Relaxed structures from a DFT study of the etch step (*O)3SiH + HF(g) + H2O(g) → (*O)2SiHF + *OH + H2O(g) (HF breaking the Si-O back bond, with H2O as the proton's relay) on α-cristobalite SiO2(101) with 4.9 Si-H per nm²

They can include metastable forms, forms that only their symmetry keeps from distorting, and reference structures, such as a clean host or a free molecule. Many lattices were held, and may come from another functional. Learned potentials proposed many of the starting structures, and made any amorphous part.

A slab (1 F, 19 H, 57 O and 32 Si atoms), relaxed in r2SCAN+rVV10 with the first 40 atoms held:
109
Lattice="12.8567 0 0 -2.0524 12.6918 0 0 0 22.5" pbc="T T F"
H 7.08 2.814 6
H 3.353 5.987 6
H -0.375 9.16 6
H 8.755 12.333 6
H 1.73 0.184 6.474
H 10.859 3.357 6.474
H 7.132 6.53 6.474
H 3.405 9.703 6.474
O 5.86 1.102 7.332
O 2.133 4.275 7.332
O 11.262 7.448 7.332
O 7.535 10.621 7.332
Si 6.589 2.542 7.355
Si 2.862 5.715 7.355
Si -0.866 8.888 7.355
Si 8.264 12.061 7.355
Si 2.254 0.295 7.843
O 9.267 0.518 7.774
Si 11.383 3.467 7.843
O 5.539 3.691 7.774
Si 7.656 6.64 7.843
O 1.812 6.864 7.774
Si 3.929 9.813 7.843
O 10.941 10.037 7.774
O 0 2.816 7.898
O 9.129 5.989 7.898
O 5.402 9.162 7.898
O 1.675 12.335 7.898
Si 5.232 0.017 8.345
O 2.383 1.84 8.29
Si 1.505 3.19 8.345
O 11.512 5.013 8.29
Si 10.634 6.363 8.345
O 7.785 8.186 8.29
Si 6.907 9.536 8.345
O 4.058 11.358 8.29
O 7.806 2.577 8.414
O 4.078 5.75 8.414
O 0.351 8.923 8.414
O 9.481 12.096 8.414
Si 9.105 1.716 8.849
Si 5.377 4.893 8.843
Si 1.646 8.062 8.843
Si 10.773 11.238 8.844
O 10.408 2.674 8.862
O 6.679 5.848 8.868
O 2.952 9.018 8.869
O -0.772 12.186 8.868
O 1.556 3.836 9.826
O 10.713 7.03 9.816
O 6.927 10.149 9.847
O 5.263 0.613 9.855
O 8.911 1.124 10.331
O 5.181 4.291 10.331
O 1.437 7.426 10.311
O 10.519 10.652 10.324
O 9.308 5.354 11.207
Si 4.639 0.328 11.315
O 0.354 2.091 11.344
Si 1.028 3.553 11.321
Si 10.12 6.746 11.285
O 5.615 8.45 11.344
Si 6.392 9.875 11.344
O 1.799 11.607 11.273
O 3.636 1.533 11.702
O -0.055 4.67 11.745
O 9.104 7.921 11.704
O 11.038 0.651 11.798
Si 9.579 1.355 11.788
Si 5.822 4.441 11.805
Si 2.028 7.593 11.803
O -0.273 10.052 11.822
Si -1.709 10.786 11.804
O 5.402 11.063 11.796
O 7.298 3.796 11.886
O 3.505 6.948 11.901
O 9.783 2.942 12.086
O 2.134 9.153 12.195
O -1.493 12.329 12.236
Si 12.529 0.992 12.321
Si 8.822 4.227 12.261
O 5.911 5.987 12.26
Si 1.214 10.481 12.291
O 2.262 3.649 12.373
O 11.293 6.7 12.396
Si 5.012 7.336 12.351
O 7.579 9.879 12.433
O 5.778 0.262 12.479
Si 3.519 2.723 12.798
O 4.894 3.594 12.84
Si -0.245 5.863 12.829
O 1.051 6.832 12.836
Si 8.909 9.06 12.843
O 8.649 0.71 12.921
O 10.175 10.064 12.868
Si 4.521 11.636 13.016
H 3.571 10.6 13.41
H 8.164 1.323 13.523
H 8.902 4.745 13.633
H 12.526 1.489 13.705
H 5.046 7.836 13.733
H 1.186 10.999 13.663
H 6.408 2.561 14.01
H 3.32 2.184 14.148
H -0.426 5.33 14.181
H 8.752 8.474 14.176
F 5.207 11.951 14.413
O 7.186 2.298 14.524
H 6.864 1.653 15.164

A slab (1 F, 19 H, 57 O and 32 Si atoms), relaxed in r2SCAN+rVV10 with the first 40 atoms held:
109
Lattice="12.8567 0 0 -2.0524 12.6918 0 0 0 22.5" pbc="T T F"
H 7.08 2.814 6
H 3.353 5.987 6
H -0.375 9.16 6
H 8.755 12.333 6
H 1.73 0.184 6.474
H 10.859 3.357 6.474
H 7.132 6.53 6.474
H 3.405 9.703 6.474
O 5.86 1.102 7.332
O 2.133 4.275 7.332
O 11.262 7.448 7.332
O 7.535 10.621 7.332
Si 6.589 2.542 7.355
Si 2.862 5.715 7.355
Si -0.866 8.888 7.355
Si 8.264 12.061 7.355
Si 2.254 0.295 7.843
O 9.267 0.518 7.774
Si 11.383 3.467 7.843
O 5.539 3.691 7.774
Si 7.656 6.64 7.843
O 1.812 6.864 7.774
Si 3.929 9.813 7.843
O 10.941 10.037 7.774
O 0 2.816 7.898
O 9.129 5.989 7.898
O 5.402 9.162 7.898
O 1.675 12.335 7.898
Si 5.232 0.017 8.345
O 2.383 1.84 8.29
Si 1.505 3.19 8.345
O 11.512 5.013 8.29
Si 10.634 6.363 8.345
O 7.785 8.186 8.29
Si 6.907 9.536 8.345
O 4.058 11.358 8.29
O 7.806 2.577 8.414
O 4.078 5.75 8.414
O 0.351 8.923 8.414
O 9.481 12.096 8.414
Si 9.104 1.719 8.847
Si 5.376 4.894 8.841
Si 1.65 8.066 8.844
Si 10.779 11.239 8.845
O 10.409 2.673 8.866
O 6.682 5.846 8.869
O 2.955 9.019 8.868
O -0.773 12.193 8.867
O 5.271 0.642 9.835
O 1.546 3.823 9.833
O 10.667 6.981 9.839
O 6.936 10.166 9.835
O 8.897 1.124 10.328
O 5.161 4.309 10.333
O 1.445 7.466 10.327
O 10.579 10.641 10.329
Si 4.742 0.356 11.331
O 0.29 2.082 11.323
Si 1 3.531 11.322
O 9.394 5.236 11.326
Si 10.117 6.68 11.326
O 5.656 8.42 11.295
Si 6.382 9.869 11.321
O 1.928 11.623 11.341
O 3.703 1.526 11.747
O 11.014 0.606 11.838
Si 9.531 1.246 11.813
Si 5.804 4.454 11.804
O -0.055 4.674 11.751
Si 2.061 7.614 11.814
O 9.062 7.828 11.75
Si -1.66 10.779 11.816
O 5.315 10.991 11.767
O 7.263 3.787 11.866
O 3.532 6.943 11.879
O -0.188 10.116 11.878
O 2.214 9.163 12.248
Si 12.507 0.984 12.332
O 9.66 2.793 12.265
O 5.934 5.993 12.288
Si 5.034 7.345 12.329
Si 1.314 10.508 12.346
O -1.508 12.326 12.262
O 5.957 0.395 12.39
O 2.218 3.58 12.389
Si 8.771 4.14 12.356
O 11.328 6.729 12.398
O 7.595 9.89 12.391
O 8.597 0.404 12.811
Si 3.514 2.715 12.825
Si -0.219 5.877 12.831
O 1.085 6.837 12.836
Si 8.907 9.04 12.821
O 10.213 9.995 12.827
Si 5.196 12.213 12.844
O 4.817 3.697 12.857
H 12.517 1.506 13.706
H 8.799 4.701 13.712
H 5.059 7.88 13.7
H 1.337 11.011 13.727
H 3.34 2.201 14.186
H -0.401 5.349 14.185
H 8.722 8.515 14.178
H 4.993 11.694 14.197
F 7.612 2.381 14.632
H 5.441 4.197 14.597
H 7.044 3.065 14.991
O 6.012 4.209 15.385
H 6.417 5.082 15.4

A slab (1 F, 19 H, 57 O and 32 Si atoms), relaxed in r2SCAN+rVV10 with the first 40 atoms held:
109
Lattice="12.8567 0 0 -2.0524 12.6918 0 0 0 22.5" pbc="T T F"
H 7.08 2.814 6
H 3.353 5.987 6
H -0.375 9.16 6
H 8.755 12.333 6
H 1.73 0.184 6.474
H 10.859 3.357 6.474
H 7.132 6.53 6.474
H 3.405 9.703 6.474
O 5.86 1.102 7.332
O 2.133 4.275 7.332
O 11.262 7.448 7.332
O 7.535 10.621 7.332
Si 6.589 2.542 7.355
Si 2.862 5.715 7.355
Si -0.866 8.888 7.355
Si 8.264 12.061 7.355
Si 2.254 0.295 7.843
O 9.267 0.518 7.774
Si 11.383 3.467 7.843
O 5.539 3.691 7.774
Si 7.656 6.64 7.843
O 1.812 6.864 7.774
Si 3.929 9.813 7.843
O 10.941 10.037 7.774
O 0 2.816 7.898
O 9.129 5.989 7.898
O 5.402 9.162 7.898
O 1.675 12.335 7.898
Si 5.232 0.017 8.345
O 2.383 1.84 8.29
Si 1.505 3.19 8.345
O 11.512 5.013 8.29
Si 10.634 6.363 8.345
O 7.785 8.186 8.29
Si 6.907 9.536 8.345
O 4.058 11.358 8.29
O 7.806 2.577 8.414
O 4.078 5.75 8.414
O 0.351 8.923 8.414
O 9.481 12.096 8.414
Si 9.103 1.721 8.842
Si 5.376 4.892 8.846
Si 1.65 8.065 8.846
Si 10.779 11.238 8.844
O 10.411 2.67 8.869
O 6.681 5.846 8.866
O 2.954 9.02 8.867
O -0.773 12.193 8.868
O 5.265 0.647 9.833
O 1.547 3.815 9.836
O 10.671 6.984 9.838
O 6.945 10.165 9.835
O 8.888 1.131 10.331
O 5.164 4.298 10.328
O 1.447 7.469 10.331
O 10.576 10.643 10.33
Si 4.733 0.358 11.327
O 0.273 2.081 11.317
Si 1.008 3.524 11.327
O 9.423 5.225 11.325
Si 10.13 6.677 11.326
O 5.659 8.426 11.308
Si 6.4 9.861 11.323
O 1.951 11.606 11.334
Si 9.525 1.262 11.804
O 3.682 1.499 11.767
O 7.274 3.783 11.823
Si 5.801 4.437 11.81
O -0.051 4.666 11.753
Si 2.073 7.606 11.815
O 9.069 7.818 11.756
Si -1.656 10.772 11.815
O 5.349 11.006 11.76
O 11 0.609 11.855
O 3.543 6.942 11.871
O -0.18 10.123 11.869
O 5.952 5.988 12.248
Si 12.505 0.982 12.325
O 9.649 2.793 12.31
Si 5.049 7.327 12.333
O 2.217 9.156 12.258
Si 1.324 10.504 12.342
O -1.52 12.322 12.266
O 5.966 0.401 12.372
O 2.21 3.554 12.404
Si 8.756 4.155 12.352
O 11.344 6.734 12.393
O 7.614 9.892 12.392
O 8.595 0.433 12.845
Si 3.527 2.708 12.844
O 4.819 3.673 12.831
Si -0.209 5.874 12.828
O 1.099 6.826 12.837
Si 8.917 9.029 12.828
O 10.226 9.984 12.829
Si 5.19 12.215 12.83
H 12.504 1.504 13.703
H 8.784 4.712 13.708
H 5.072 7.855 13.704
H 1.34 11.016 13.72
H 3.339 2.187 14.199
H -0.401 5.346 14.183
H 8.731 8.514 14.186
H 5.002 11.711 14.193
H 9.329 0.956 14.641
F 7.193 2.676 14.629
H 7.994 2.319 15.015
H 10.094 2.184 15.151
O 9.37 1.588 15.377

A slab (1 F, 19 H, 57 O and 32 Si atoms), relaxed in r2SCAN+rVV10 with the first 40 atoms held:
109
Lattice="12.8567 0 0 -2.0524 12.6918 0 0 0 22.5" pbc="T T F"
H 7.08 2.814 6
H 3.353 5.987 6
H -0.375 9.16 6
H 8.755 12.333 6
H 1.73 0.184 6.474
H 10.859 3.357 6.474
H 7.132 6.53 6.474
H 3.405 9.703 6.474
O 5.86 1.102 7.332
O 2.133 4.275 7.332
O 11.262 7.448 7.332
O 7.535 10.621 7.332
Si 6.589 2.542 7.355
Si 2.862 5.715 7.355
Si -0.866 8.888 7.355
Si 8.264 12.061 7.355
Si 2.254 0.295 7.843
O 9.267 0.518 7.774
Si 11.383 3.467 7.843
O 5.539 3.691 7.774
Si 7.656 6.64 7.843
O 1.812 6.864 7.774
Si 3.929 9.813 7.843
O 10.941 10.037 7.774
O 0 2.816 7.898
O 9.129 5.989 7.898
O 5.402 9.162 7.898
O 1.675 12.335 7.898
Si 5.232 0.017 8.345
O 2.383 1.84 8.29
Si 1.505 3.19 8.345
O 11.512 5.013 8.29
Si 10.634 6.363 8.345
O 7.785 8.186 8.29
Si 6.907 9.536 8.345
O 4.058 11.358 8.29
O 7.806 2.577 8.414
O 4.078 5.75 8.414
O 0.351 8.923 8.414
O 9.481 12.096 8.414
Si 9.104 1.72 8.846
Si 5.376 4.893 8.843
Si 1.649 8.066 8.846
Si 10.779 11.238 8.846
O 10.409 2.673 8.868
O 6.682 5.845 8.868
O 2.956 9.018 8.866
O -0.774 12.193 8.866
O 5.256 0.651 9.831
O 1.534 3.819 9.833
O 10.677 7.001 9.83
O 6.955 10.156 9.836
O 8.9 1.136 10.338
O 5.169 4.299 10.332
O 1.442 7.474 10.331
O 10.574 10.646 10.331
Si 4.696 0.376 11.32
Si 0.985 3.56 11.327
O 9.351 5.298 11.294
Si 10.106 6.73 11.313
O 5.615 8.474 11.333
Si 6.386 9.895 11.321
O 1.895 11.638 11.328
O 0.236 2.127 11.357
O 3.659 1.543 11.732
O -0.058 4.722 11.736
O 9.061 7.889 11.722
O 5.366 11.085 11.699
Si 9.505 1.304 11.827
Si 5.78 4.469 11.815
Si 2.045 7.643 11.822
Si -1.674 10.804 11.822
O 10.968 0.633 11.919
O 7.25 3.805 11.916
O 3.511 6.967 11.903
O -0.207 10.138 11.9
O 5.912 6.017 12.248
O 2.203 9.195 12.24
O -1.533 12.359 12.243
O 9.65 2.857 12.259
Si 8.765 4.212 12.339
O 5.918 0.417 12.375
Si 12.484 1.012 12.364
O 2.211 3.616 12.382
O 11.298 6.749 12.403
Si 5.014 7.366 12.352
O 7.58 9.922 12.41
Si 1.298 10.536 12.359
Si 3.491 2.726 12.831
Si -0.236 5.91 12.831
O 1.053 6.886 12.844
Si 8.898 9.071 12.828
O 10.193 10.04 12.841
Si 5.163 12.245 12.815
O 8.493 0.571 12.861
O 4.834 3.658 12.855
H 12.522 1.51 13.745
H 8.811 4.742 13.708
H 5.058 7.872 13.73
H 1.339 11.047 13.733
H 6.265 2.774 14.08
H 3.296 2.204 14.182
H -0.419 5.366 14.178
H 8.72 8.518 14.172
H 4.997 11.683 14.154
H 7.524 1.918 14.282
O 6.776 2.304 14.758
H 5.734 1.156 15.229
F 5.067 0.493 15.397

A slab (1 F, 17 H, 56 O and 32 Si atoms), relaxed in r2SCAN+rVV10 with the first 40 atoms held:
106
Lattice="12.8567 0 0 -2.0524 12.6918 0 0 0 22.5" pbc="T T F"
H 7.08 2.814 6
H 3.353 5.987 6
H -0.375 9.16 6
H 8.755 12.333 6
H 1.73 0.184 6.474
H 10.859 3.357 6.474
H 7.132 6.53 6.474
H 3.405 9.703 6.474
O 5.86 1.102 7.332
O 2.133 4.275 7.332
O 11.262 7.448 7.332
O 7.535 10.621 7.332
Si 6.589 2.542 7.355
Si 2.862 5.715 7.355
Si -0.866 8.888 7.355
Si 8.264 12.061 7.355
Si 2.254 0.295 7.843
O 9.267 0.518 7.774
Si 11.383 3.467 7.843
O 5.539 3.691 7.774
Si 7.656 6.64 7.843
O 1.812 6.864 7.774
Si 3.929 9.813 7.843
O 10.941 10.037 7.774
O 0 2.816 7.898
O 9.129 5.989 7.898
O 5.402 9.162 7.898
O 1.675 12.335 7.898
Si 5.232 0.017 8.345
O 2.383 1.84 8.29
Si 1.505 3.19 8.345
O 11.512 5.013 8.29
Si 10.634 6.363 8.345
O 7.785 8.186 8.29
Si 6.907 9.536 8.345
O 4.058 11.358 8.29
O 7.806 2.577 8.414
O 4.078 5.75 8.414
O 0.351 8.923 8.414
O 9.481 12.096 8.414
Si 9.105 1.719 8.843
Si 5.377 4.892 8.846
Si 1.648 8.062 8.843
Si 10.774 11.238 8.843
O 10.408 2.674 8.863
O 6.681 5.847 8.866
O 2.953 9.019 8.869
O -0.774 12.187 8.868
O 1.561 3.845 9.822
O 10.699 7.019 9.821
O 6.924 10.16 9.843
O 5.261 0.604 9.859
O 8.924 1.119 10.327
O 5.183 4.29 10.33
O 1.443 7.428 10.312
O 10.517 10.651 10.323
Si 4.639 0.306 11.321
O 0.356 2.084 11.301
Si 1.035 3.548 11.315
O 9.318 5.355 11.263
Si 10.129 6.748 11.302
O 5.695 8.383 11.312
Si 6.391 9.845 11.332
O 1.793 11.585 11.261
O 3.636 1.504 11.721
O -0.056 4.656 11.746
O 9.119 7.93 11.722
O 11.07 0.646 11.841
Si 9.614 1.348 11.765
Si 5.821 4.408 11.812
Si 2.052 7.584 11.799
O -0.273 10.023 11.812
Si -1.698 10.778 11.797
O 5.325 10.959 11.796
O 7.302 3.764 11.854
O 3.535 6.952 11.877
O 9.801 2.927 12.084
O 2.142 9.142 12.206
O -1.455 12.322 12.217
Si 12.581 0.991 12.309
Si 8.809 4.195 12.268
O 5.932 5.952 12.28
Si 5.048 7.307 12.337
Si 1.212 10.464 12.285
O 2.251 3.615 12.38
O 11.323 6.715 12.39
O 7.585 9.907 12.418
O 5.774 0.21 12.483
O 8.61 0.682 12.834
Si 3.522 2.702 12.814
O 4.865 3.6 12.83
Si -0.226 5.859 12.824
O 1.086 6.805 12.83
Si 8.909 9.081 12.842
O 10.175 10.087 12.871
Si 4.497 11.584 13.029
H 3.538 10.598 13.518
H 8.922 0.443 13.709
H 12.609 1.496 13.69
H 8.861 4.663 13.661
H 5.071 7.845 13.706
H 1.168 10.992 13.654
H 3.307 2.17 14.163
H -0.421 5.334 14.178
H 8.737 8.51 14.181
F 5.335 11.861 14.354
